V6Cr2Mo3In (Immm), at 6 GPa by r2SCAN -> unit-cell parameter a 4.264 angstrom, b lattice parameter 6.056 angstrom, c-axis length 12.68 angstrom, ρ_calc 8.241 g/cm3, ⟨d_NN⟩ 2.539 angstrom, minimum first-shell coordination distance d_min of Mo 2.518 angstrom
CsSbH (C2/m) by PBEsol -> G_H 5.22 GPa, Young's modulus E in the Hill approximation 13.26 GPa, Hill-averaged Poisson ratio 0.270, polycrystalline longitudinal sound velocity 1.947 km s⁻¹, transverse acoustic velocity v_T in polycrystalline form 1.093 km s⁻¹
La3Co2Sn7 (Cmmm) by TM -> electronic DOS in a window of about ±0.4 eV centered on the Fermi energy 0.608 states/eV per atom
C16H6Cl2N4 (P21/c), at 6 GPa by r2SCAN+D3(BJ) -> effective mass of electrons 1.54 m₀
Ba2RhPdSn4 (Amm2), at 6 GPa by BEEF-vdW -> electronic DOS in a window of about ±0.2 eV centered on the Fermi energy 0.441 states/eV per atom
Pt3CuNiAl3 (I4mm), -1% biaxial strain in the (100) plane by EAM (force field) -> mean atomic volume 14.1 Å³ per atom
C2MgN2Se2 (P21/c) by HSE12s -> calculated band gap 4.04 eV
Hf3FeIr2 (P4/mmm), under biaxial strain of -1.2% in the (001) plane by LDA -> spin polarization near the Fermi level 9.53 %, largest local spin magnetic moment μ_spin 0.923 Bohr magnetons
HfZrSbAs (P-6m2) by MS2 -> electronic DOS in a window of about ±0.4 eV centered on the Fermi energy 0.289 states/eV per atom
MnPtCu2 (P4/mmm) by r2SCAN -> single-crystal elastic constant C12 146.9 GPa, single-crystal elastic constant C13 139.0 GPa, single-crystal elastic constant C33 217.3 GPa, single-crystal elastic constant C44 103.6 GPa, largest local spin magnetic moment μ_spin 4.173 Bohr magnetons, orbital magnetic moment of the most magnetic element 0.014 Bohr magnetons
AlS2 (P-1) by PET-OMat-S+D3(BJ) (machine-learned potential) (remark: doubtful: it relaxed to a cell whose proportions differ from the given one's by over 8%) -> G_H 16.74 GPa, Young's modulus E in the Hill approximation 41.01 GPa, Hill-averaged Poisson ratio 0.225
LiYTi2O6 (R3), uniaxial [11-20] strain of +0.5% by HSE06 (remark: doubtful) -> reciprocal of the direction-averaged inverse hole effective mass 6.318 m₀
ordered BiOCl0.5Br0.5, nanosheet, isotropic in-plane strain of +1% by HSE06 -> ionization potential (IP) 8.11 eV
Rh2O3(II)-type ferric oxide, under biaxial strain of -1.5% in the (100) plane by PBEsol+DMFT -> largest long-lived d-shell local moment in the paramagnetic state 4.712 Bohr magnetons, instantaneous d-shell moment (maximum over sites) 4.738 Bohr magnetons
AgAuSrO2 (C2/c) by LDA -> mean atomic volume 16.2 Å³ per atom
C6H10N4O (P-1) by r2SCAN+D3(BJ) (remark: doubtful) -> effective mass of electrons 3.39 m₀